Simulation summary

Compound  Case  Method  Remark  log₁₀ of the forward rate constant kf (s⁻¹) at 200 °C  log₁₀ of the forward rate constant kf (s⁻¹) at 300 °C  log₁₀ of the forward rate constant kf (s⁻¹) at 400 °C  300 °C reverse rate constant per site at unit coverages, log10(k/s⁻¹)  log10 of the reaction probability per gas-surface collision at 300 °C
the reaction Al(CH3CH(CH2)CH3)2(iPr-amd)* → Al(CH3CH(CH2)CH3)2* + iPr-amd* on Al/Co-terminated CoAl(110)  iPr-amd: N,N'-diisopropylacetamidinate  harmonic transition-state theory on optB88-vdW//rev-vdW-DF2  the same calculation in rev-vdW-DF2 missed its lab check on barriers  9.0  9.8  10.3  2.4  -0.1